DFT results

Mg6ZnO7 (I4/mmm, #139) / SevenNet-0 (machine-learned potential) / second-order elastic constant C44 99.45 GPa / ν_VRH 0.248 / vL (polycrystal) 8.034 km/s / shear sound speed (polycrystalline) 4.648 km/s / Debye temperature (elastic) 719.8 K
LiTaRuSn (F-43m, #216) / DFT-PBEsol / second-order elastic constant C44 106.8 GPa / ν_VRH 0.297 / vL (polycrystal) 5.088 km/s / shear sound speed (polycrystalline) 2.736 km/s / Debye temperature (elastic) 366.1 K
In4Al3As2Sb5 (R3m, #160) / MACE-MPA-0 (machine-learned potential) / second-order elastic constant C44 17.06 GPa / ν_VRH 0.309 / Vickers hardness predicted by an empirical model 3.029 GPa / vL (polycrystal) 3.845 km/s / shear sound speed (polycrystalline) 2.023 km/s / Debye temperature (elastic) 213.4 K
HfZr2Al (P4/mmm, #123) / SevenNet-l3i5 (machine-learned potential) / second-order elastic constant C44 34.85 GPa / ν_VRH 0.371 / vL (polycrystal) 4.307 km/s / shear sound speed (polycrystalline) 1.953 km/s / Debye temperature (elastic) 238.0 K
Zr6WPt (I4/mmm, #139) / MACE-MPA-0 (machine-learned potential) / second-order elastic constant C44 57.63 GPa / ν_VRH 0.354 / vL (polycrystal) 4.438 km/s / shear sound speed (polycrystalline) 2.112 km/s / Debye temperature (elastic) 257.4 K
CaZn4 (I4/mmm, #139) / PET-MAD-S 1.6 (machine-learned potential) (remark: doubtful: it relaxed to a cell whose proportions differ from the given one's by over 8%) / second-order elastic constant C44 31.15 GPa / ν_VRH 0.305 / vL (polycrystal) 4.066 km/s / shear sound speed (polycrystalline) 2.152 km/s / Debye temperature (elastic) 271.3 K
HfTe (P-6m2, #187) / PET-OMAD-S (machine-learned potential) / second-order elastic constant C44 113.1 GPa / ν_VRH 0.241 / vL (polycrystal) 4.323 km/s / shear sound speed (polycrystalline) 2.526 km/s / Debye temperature (elastic) 294.3 K
Ba2NF (R-3m, #166) / PET-OMAD-S (machine-learned potential) / second-order elastic constant C44 17.42 GPa / ν_VRH 0.294 / vL (polycrystal) 3.547 km/s / shear sound speed (polycrystalline) 1.916 km/s / Debye temperature (elastic) 225.5 K
RbSbTe2 (R3m) / PET-MAD-S 1.6 (machine-learned potential) / second-order elastic constant C44 15.97 GPa / ν_VRH 0.282 / vL (polycrystal) 2.894 km/s / shear sound speed (polycrystalline) 1.596 km/s / Debye temperature (elastic) 157.5 K
YZrSb (P4/nmm, #129) / SevenNet-0 (machine-learned potential) / second-order elastic constant C44 30.04 GPa / ν_VRH 0.361
MnNi2Al3 (P4/mmm, #123) / PET-OMat-S (machine-learned potential) / second-order elastic constant C44 122.7 GPa / ν_VRH 0.294 / vL (polycrystal) 6.668 km/s / shear sound speed (polycrystalline) 3.604 km/s / Debye temperature (elastic) 517.7 K
Eu2Cu2SiGe (P-6m2, #187) / SevenNet-0 (machine-learned potential) / second-order elastic constant C44 24.39 GPa / ν_VRH 0.351 / vL (polycrystal) 3.678 km/s / shear sound speed (polycrystalline) 1.764 km/s / Debye temperature (elastic) 212.5 K
RhNiZn2 (P4/mmm, #123) / PET-OMat-S (machine-learned potential) / second-order elastic constant C44 105.5 GPa / ν_VRH 0.316 / vL (polycrystal) 5.160 km/s / shear sound speed (polycrystalline) 2.676 km/s / Debye temperature (elastic) 379.1 K
LiCaCl3 (R3c, #161) / SevenNet-0 (machine-learned potential) / second-order elastic constant C44 8.67 GPa / ν_VRH 0.271 / vL (polycrystal) 3.882 km/s / shear sound speed (polycrystalline) 2.176 km/s / Debye temperature (elastic) 249.5 K
Cs2K2BeAs2 (R-3m) / PET-MAD-S 1.6 (machine-learned potential) / second-order elastic constant C44 2.57 GPa / ν_VRH 0.350
LiZrPtGa (F-43m, #216) / DFT-PBEsol / second-order elastic constant C44 103.3 GPa / ν_VRH 0.290 / vL (polycrystal) 4.914 km/s / shear sound speed (polycrystalline) 2.674 km/s / Debye temperature (elastic) 356.8 K
Sr4GeS5 (I4/mmm) / PET-OMAD-S (machine-learned potential) / second-order elastic constant C44 22.67 GPa / ν_VRH 0.252 / vL (polycrystal) 5.056 km/s / shear sound speed (polycrystalline) 2.913 km/s / Debye temperature (elastic) 328.0 K
CaPdRhGe2 (I-4m2, #119) / PET-OMat-S (machine-learned potential) / second-order elastic constant C44 40.62 GPa / ν_VRH 0.338 / vL (polycrystal) 4.330 km/s / shear sound speed (polycrystalline) 2.141 km/s / Debye temperature (elastic) 269.6 K
In5Al2As5Sb2 (R3m, #160) / PET-MAD-S 1.6 (machine-learned potential) / second-order elastic constant C44 21.93 GPa / ν_VRH 0.299 / Vickers hardness predicted by an empirical model 3.787 GPa / vL (polycrystal) 4.113 km/s / shear sound speed (polycrystalline) 2.202 km/s / Debye temperature (elastic) 239.5 K
Be2SnPbP4 (I-4) / PET-OMAD-S (machine-learned potential) / second-order elastic constant C44 52.69 GPa / ν_VRH 0.261 / vL (polycrystal) 5.089 km/s / shear sound speed (polycrystalline) 2.897 km/s / Debye temperature (elastic) 353.4 K
Ba2SrNSb (P4/mmm, #123) / PET-MAD-S 1.6+D3(BJ) (machine-learned potential) / second-order elastic constant C44 35.54 GPa / ν_VRH 0.220 / vL (polycrystal) 4.064 km/s / shear sound speed (polycrystalline) 2.435 km/s / Debye temperature (elastic) 256.2 K
MgYPdAg (F-43m) / DFT (LDA) / second-order elastic constant C44 20.35 GPa / ν_VRH 0.399 / vL (polycrystal) 4.129 km/s / shear sound speed (polycrystalline) 1.691 km/s / Debye temperature (elastic) 214.5 K
Cu2HgPbSe4 (I-42m, #121) / PET-OMat-S (machine-learned potential) / second-order elastic constant C44 23.36 GPa / ν_VRH 0.351 / vL (polycrystal) 3.267 km/s / shear sound speed (polycrystalline) 1.564 km/s / Debye temperature (elastic) 176.0 K
Sn4C3Ge (I-42m, #121) / DFT-PBEsol / second-order elastic constant C44 84.37 GPa / ν_VRH 0.243 / Vickers hardness predicted by an empirical model 9.667 GPa / vL (polycrystal) 5.375 km/s / shear sound speed (polycrystalline) 3.130 km/s / Debye temperature (elastic) 390.6 K